Computed values

Sc6CoAg2 (Amm2), Zr-on-Sc substitution (Zr_Sc) (site 2 of 4), 1 in 18 | HSE06 | energy of substitution 0.0 eV
InAl4PSb4 (I-4), (100) surface, 14.4 Å film | MGGAC | ionization energy 5.5 eV
delafossite AgAlO2 (R-3m), Ga-on-Al substitution (Ga_Al), 1 in 7 | r2SCAN | a 2.895 Å | lattice constant c 18.43 Å | mean distance between the dopant and its 6 nearest neighbours 1.982 Å | relative change in volume per atom 1.240 %
IrCo (P-6m2) | r2SCAN+rVV10 | computed band gap 0.0 eV
TiRu2Pt2Al3 (P4mm), Mn-on-Ru substitution (Mn_Ru) (next to 4 Al, 1 Pt, 5 Ru and 4 Ti), 1 in 8 | r2SCAN | a 3.084 Å | lattice constant c 11.79 Å | mean distance between the dopant and its 14 nearest neighbours 2.783 Å | relative change in volume per atom -0.636 %
Fe3Ru5Co2Ni4 (Amm2) | r2SCAN | net magnetization 1.2 μB per atom
TiNb (I4/mmm) | r2SCAN+D3(BJ) | density of states within about 0.4 eV of the Fermi energy 1.555 states/eV per atom
Y2FeZnC (P4/mmm) | PBEsol | density of states within about 0.4 eV of the Fermi energy 0.487 states/eV per atom
U4CoPt3Sn2 (Amm2) | PBEsol | density of states within about 0.4 eV of the Fermi energy 2.272 states/eV per atom | spin polarization around the Fermi energy 65.22 % | largest local magnetic moment (spin contribution) 1.540 Bohr magnetons
Na4AgI5 (R-3m) | LDA | directional harmonic mean hole mass ⟨1/mh*⟩⁻¹ 1.064 m₀
Ga3AlAs2Sb2 (Cmm2), neutral Al antisite on the As site (Al_As), 32-atom cell | LDA (remark: doubtful) | net spin magnetic moment per cell 0.291 Bohr magnetons | largest local magnetic moment (spin contribution) 0.017 Bohr magnetons
Fe3PtNi8 (P2/m), neutral Ni vacancy (V_Ni) (site 5 of 5), 24-atom cell, from the pure elements | WC (remark: doubtful: it includes the strain energy of another functional's geometry) | energy of formation 2.1 eV